DFT results

Within HSE, a vacancy of Si in HfSiO4 (space group I41/amd) (in its lowest form at each charge) (remark: a doubtful state; an unsure charge correction; not checked against measurements) is found to have a relaxation volume (charge -4, Fermi level at the valence band top) of 7.2 Å³ and a relaxation volume (charge -4, Fermi level at the conduction band bottom) of -8.6 Å³.
Within r2SCAN + T-matrix and Boltzmann transport, substitutional Ga in Ge (charge -1, no free-carrier scattering, 1e20 defects/cm³) (remark: this method missed its lab check on dopants that give free carriers) is found to have a lattice thermal conductivity at 300 K (free paths limited by boundaries to 20 nm) of 8.34 W/(m K), a lattice thermal conductivity at 300 K (free paths limited by boundaries to 100 nm) of 18.7 W/(m K) and a lattice thermal conductivity at 300 K (free paths limited by boundaries to 1000 nm) of 34.9 W/(m K).
Within r2SCAN+rVV10, a parallel bilayer of MoSe2 sliding from AbA BcB to AbA CaC stacking (under a vertical pressure of 2 GPa, sites lettered from the bottom, anions in capitals) (remark: not checked against measurements) is found to have a lattice constant (fixed at the lone layer's) of 3.302 Å, a change in the electrostatic potential step (vacuum above minus below) of 148.0 mV, a switchable 2D polarization (half the magnitude of the change in the vertical dipole per area) of 0.655 pC/m, a sliding barrier of 27.24 meV per unit cell, a sliding barrier per area of 2.884 meV/Å² and a peak interlayer shear stress of 758 MPa.
HfI4 adsorbed on bare Ir(111) (coverage 0.98 per nm², reacted: split into HfI3 (on Ir) and I (on Ir), 1 Hf-I bond opened) was studied in r2SCAN+rVV10 (remark: this method missed its lab check; other products may be lower), where its reactive adsorption energy from the gas (negative if exothermic) equals -4.55 eV.
A Ga atom (neighbours O at 1.82, 1.84, 1.85 and 1.90 Å; nearest metal Zn at 3.17 Å; 4.66 Å from the defect) at an O vacancy (charge +1; the missing O was bonded to 2 Ga and 1 Zn; nearest metals Zn at 1.8 Å, Ga at 1.8 Å, Ga at 2.9 Å, Ga at 3.2 Å and Ga at 3.2 Å) in non-crystalline In–Ga–Zn oxide with [In]:[Ga]:[Zn] = 1:2:1 was studied in r²SCAN (remark: not checked against measurements; a learned potential made the glass; this method's Ga and In couplings were 30 to 70% too small in two measured radicals; the isotropic part lacks core polarization; this form is never the stable one in HSE06), where its isotropic ⁶⁹Ga hyperfine coupling equals 34.7 MHz, its principal ⁶⁹Ga hyperfine value (smallest in size) equals 32.4 MHz, its principal ⁶⁹Ga hyperfine value (middle in size) equals 32.7 MHz and its principal ⁶⁹Ga hyperfine value (largest in size) equals 38.9 MHz.
The etch step (*Si)2GeCl2 + H(g) → (*Si)GeHCl2 + *Si• (H• breaking the Ge-Si back bond, from the Ge side; once the site has reacted with 1 Cl2) on Si₀.₅Ge₀.₅(100)-(2×1), with one Cl on each dimer atom (at a site where one Ge atom starts bonded to Cl at 2.14, Cl at 2.24, Si at 2.37, Si at 2.46 Å, 1.22 nm² cell) was studied in RPBE//r2SCAN+rVV10 (remark: not checked against measurements; includes the strain of a crowded layer; one random arrangement of the alloy), where its reaction energy (from the separated reactants to the product) equals -1.81 eV and its reaction energy (from the separated reactants to the product, at the best site found) equals -1.99 eV.
Within transition-state theory with Eckart tunneling on PW6B95-D3(BJ)//ωB97X-D3(BJ), the gas-phase addition of SiH₄ to MoO₂I₂ to form Mo(SiH₃O)(OH)I₂ (remark: not checked against measurements; needs a change of spin, so may be far slower; may be far slower at low pressure; a path in another spin may be far faster) is found to have a log10 of the rate constant in cm³ molecule⁻¹ s⁻¹ (100 °C, singlet path, high-pressure limit) of -36.4, a log10 of the rate constant in cm³ molecule⁻¹ s⁻¹ (200 °C, singlet path, high-pressure limit) of -31.8, a log10 of the rate constant in cm³ molecule⁻¹ s⁻¹ (300 °C, singlet path, high-pressure limit) of -28.6 and a log10 of the rate constant in cm³ molecule⁻¹ s⁻¹ (400 °C, singlet path, high-pressure limit) of -26.4.
Within r²SCAN, the jump of one solute Co atom into a neighboring Au vacancy in Au (space group Fm-3m) (2.92 Å jump with fractional vector 0, 0.5, 0.5) (remark: not checked against measurements) is found to have an energy barrier of 0.50 eV.